Calculated properties

NiPdAg in P4/nmm
functional: r²SCAN
mean interband ε2 from 800 to 2500 nm: 39

ZrPd15Bi4 in P4/mmm
functional: r²SCAN
mean interband ε2 from 800 to 2500 nm: 34